DFT results

formula, symmetry, system, functional, remark, result
α-Al2O3, "R-3c, no. 167", "C-on-Al substitution adjacent to H in an interstitial position, charge state +2", r2SCAN, such values missed their lab check, "O 1s BE shift vs. defect-free bulk in the initial-state approximation (single atom 3.1 Å from the defect centre, higher-valued of 2 environments at this distance) 0.77 eV; initial-state O 1s BE shift vs. pristine bulk (one atom, 3.2 Å from defect center) 0.26 eV; initial-state O 1s BE shift vs. pristine bulk (one atom, 4.1 Å from defect center) 0.89 eV; initial-state O 1s core-level binding-energy shift relative to the perfect crystal, averaged over 2 atoms 4.2 Å from the defect center 0.84 eV; initial-state O 1s BE shift vs. pristine bulk (one atom, 5.0 Å from defect center) 2.19 eV; initial-state O 1s BE shift vs. pristine bulk (one atom, 6.0 Å from defect center) 1.08 eV"
HfZrO4, "Pc, no. 7", "Ge-on-Hf substitution, polar orthorhombic, layer-by-layer Hf/Zr ordering on (001), defect charge 0", r2SCAN, such values missed their lab check, "initial-state O 1s BE shift vs. pristine bulk (one atom, 3.6 Å from defect center) 0.02 eV; initial-state O 1s BE shift vs. pristine bulk (one atom, 4.9 Å from defect center) -0.18 eV"
m-HfO2, -, "Al-on-Hf substitution adjacent to a Sn-on-Hf substitution, charge state -3", r2SCAN, such values missed their lab check, "initial-state O 1s core-level shift (ΔBE) from pristine bulk for one atom in the shell 3.2 Å from the defect center, ranked 2nd of the shell's 3 site classes by decreasing value -0.77 eV; oxygen 1s initial-state core-level shift (CLS) in binding energy with respect to the pristine crystal, for the one atom with the highest value among 3 inequivalent types 3.2 Å from the center of the defect -0.68 eV; initial-state O 1s BE shift vs. pristine bulk (one atom, 3.3 Å from defect center) -1.42 eV; initial-state O 1s BE shift vs. pristine bulk (one atom, 3.4 Å from defect center) -0.75 eV; initial-state O 1s BE shift vs. pristine bulk (one atom, 3.8 Å from defect center) -0.51 eV; initial-state O 1s BE shift vs. pristine bulk (one atom, 4.1 Å from defect center) -0.98 eV"
monoclinic ZrO2, -, "Al-on-Zr substitution adjacent to F in an interstitial position, net charge -2, at the O lattice position having 3 Zr atoms 2.05 to 2.16 Å away", r2SCAN, such values missed their lab check, "initial-state O 1s BE shift vs. pristine bulk (one atom, 3.2 Å from defect center) -0.48 eV; initial-state O 1s BE shift vs. pristine bulk (one atom, 3.3 Å from defect center) -0.38 eV; initial-state O 1s BE shift vs. pristine bulk (one atom, 3.5 Å from defect center) -0.49 eV; initial-state O 1s BE shift vs. pristine bulk (one atom, 3.7 Å from defect center) -0.37 eV; initial-state O 1s BE shift vs. pristine bulk (one atom, 3.8 Å from defect center) -0.54 eV"
sinoite (Si2N2O), -, "C-on-N substitution, charge state -1", r2SCAN, such values missed their lab check, "initial-state O 1s core-level binding-energy shift relative to the perfect crystal, averaged over 2 atoms 2.8 Å from the defect center -0.94 eV; initial-state N 1s BE shift vs. pristine bulk (one atom, 2.8 Å from defect center) -0.90 eV; initial-state O 1s BE shift vs. pristine bulk (one atom, 2.9 Å from defect center) -0.90 eV; initial-state N 1s core-level binding-energy shift relative to the perfect crystal, averaged over 5 atoms 2.9 Å from the defect center -0.88 eV; initial-state O 1s BE shift vs. pristine bulk (one atom, 3.5 Å from defect center) -0.64 eV"
InGaZnO4, "P2/m, no. 10", "Al-on-Zn substitution adjacent to a N-on-O substitution, Ga and Zn in ordered rows, defect charge 0, O site: O–Ga 1.89–1.90 Å (×2), O–Zn 1.99–2.34 Å (×2)", r2SCAN, such values missed their lab check, "initial-state O 1s core-level binding energy shift relative to the pristine crystal, averaged over 2 atoms at 2.1 Å from the defect center (lower value of 2 inequivalent site types at that distance) -0.30 eV; O 1s BE shift vs. defect-free bulk in the initial-state approximation (single atom 2.1 Å from the defect centre, higher-valued of 2 environments at this distance) -0.02 eV; initial-state O 1s BE shift vs. pristine bulk (one atom, 2.9 Å from defect center) -0.11 eV; initial-state O 1s core-level binding-energy shift relative to the perfect crystal, averaged over 2 atoms 3.4 Å from the defect center 0.10 eV; initial-state O 1s core-level binding-energy shift relative to the perfect crystal, averaged over 2 atoms 3.5 Å from the defect center 0.08 eV; initial-state O 1s core-level binding-energy shift relative to the perfect crystal, averaged over 2 atoms 3.9 Å from the defect center 0.09 eV"
alpha-quartz SiO2, "P3221, no. 154", "As-on-Si substitution adjacent to a Ga-on-Si substitution, charge state 0", r2SCAN, such values missed their lab check, "initial-state O 1s BE shift vs. pristine bulk (one atom, 0.8 Å from defect center) 0.92 eV; initial-state O 1s BE shift vs. pristine bulk (one atom, 2.3 Å from defect center) -0.86 eV; initial-state O 1s BE shift vs. pristine bulk (one atom, 2.4 Å from defect center) 1.50 eV; initial-state O 1s BE shift vs. pristine bulk (one atom at 2.8 Å from the defect center, lower-valued of 2 distinct environments there) -0.97 eV; O 1s BE shift vs. defect-free bulk in the initial-state approximation (single atom 2.8 Å from the defect centre, higher-valued of 2 environments at this distance) 1.50 eV; initial-state O 1s BE shift vs. pristine bulk (one atom, 2.9 Å from defect center) -0.98 eV"
monoclinic Ga2O3, -, "N-on-O substitution adjacent to a Ga self-interstitial, charge +2, Ga position with CN 4 and d(Ga–O) = 1.84–1.87 Å, plus O position with CN 3 and d(O–Ga) = 1.84–1.94 Å", r2SCAN, such values missed their lab check, "initial-state O 1s core-level binding-energy shift relative to the perfect crystal, averaged over 2 atoms 2.3 Å from the defect center 0.51 eV; initial-state O 1s BE shift vs. pristine bulk (one atom, 2.4 Å from defect center) 0.70 eV; initial-state O 1s core-level binding-energy shift relative to the perfect crystal, averaged over 2 atoms 3.0 Å from the defect center 1.39 eV; initial-state O 1s core-level binding-energy shift relative to the perfect crystal, averaged over 2 atoms 3.2 Å from the defect center 0.69 eV; initial-state O 1s BE shift vs. pristine bulk (one atom, 3.3 Å from defect center) 1.40 eV; initial-state O 1s BE shift vs. pristine bulk (one atom, 3.7 Å from defect center) 0.46 eV"
cubic In2O3, -, "Ag-on-In substitution, net charge 0, at the In lattice position having 6 O atoms 2.13 to 2.23 Å away", r2SCAN, such values missed their lab check, "initial-state O 1s core-level binding-energy shift relative to the perfect crystal, averaged over 2 atoms 2.0 Å from the defect center 0.76 eV; initial-state O 1s core-level binding-energy shift relative to the perfect crystal, averaged over 2 atoms 2.1 Å from the defect center 0.57 eV; initial-state O 1s core-level binding-energy shift relative to the perfect crystal, averaged over 2 atoms 2.5 Å from the defect center -0.68 eV"
rutile GeO2, -, "As-on-Ge substitution adjacent to the Ge vacancy, charge state -3", r2SCAN, such values missed their lab check, "initial-state O 1s core-level binding-energy shift relative to the perfect crystal, averaged over 2 atoms 1.3 Å from the defect center -1.92 eV; initial-state O 1s core-level binding energy shift relative to the pristine crystal, averaged over 2 atoms at 2.4 Å from the defect center (lower value of 2 inequivalent site types at that distance) -2.40 eV; O 1s BE(defective) − BE(pristine), initial state only, 2-atom mean for the higher-valued of 2 kinds of site at 2.4 Å from the defect centre -0.55 eV; initial-state Ge 2p core-level binding-energy shift relative to the perfect crystal, averaged over 2 atoms 3.1 Å from the defect center -0.90 eV; initial-state O 1s core-level binding energy shift relative to the pristine crystal, averaged over 2 atoms at 3.1 Å from the defect center (lower value of 2 inequivalent site types at that distance) -2.84 eV; O 1s BE(defective) − BE(pristine), initial state only, 2-atom mean for the higher-valued of 2 kinds of site at 3.1 Å from the defect centre -0.50 eV"
rutile SnO2, "P42/mnm, no. 136", "Bi-on-Sn substitution, charge state +1", r2SCAN, such values missed their lab check, "initial-state O 1s core-level binding-energy shift relative to the perfect crystal, averaged over 6 atoms 2.1 Å from the defect center 0.87 eV; initial-state O 1s core-level binding-energy shift relative to the perfect crystal, averaged over 4 atoms 3.6 Å from the defect center 0.34 eV"
ZnO, -, "As-on-O substitution, charge state -1", r2SCAN, such values missed their lab check, "initial-state O 1s core-level binding energy shift relative to the pristine crystal, averaged over 6 atoms at 3.4 Å from the defect center (lower value of 2 inequivalent site types at that distance) -0.50 eV; O 1s BE(defective) − BE(pristine), initial state only, 4-atom mean for the higher-valued of 2 kinds of site at 3.4 Å from the defect centre -0.45 eV"